cubic Au-Zn compound Au₃Zn (No. 221) | optB88-vdW | density of states within about 0.2 eV of the Fermi energy: 0.312 states/eV per atom | average Fermi velocity: 10.57 10⁵ m/s | GH: 21.17 GPa | Young's modulus (Voigt–Reuss–Hill average): 60.43 GPa | single-crystal elastic constant C11: 149.8 GPa | single-crystal elastic constant C12: 131.8 GPa